Within r2SCAN+rVV10, dicarbonyl(cyclopentadienyl)(ethyl)ruthenium adsorbed on hydroxylated m-ZrO<sub>2</sub>(-111) with 4.5 bridging OH/nm² (1.33 nm² cell) is found to have a shortest distance from the molecule's O to the surface's Zr of 2.63 Å, a shortest distance from the molecule's O to the surface's H of 1.93 Å and a net Bader charge of the adsorbed molecule of -0.01 e.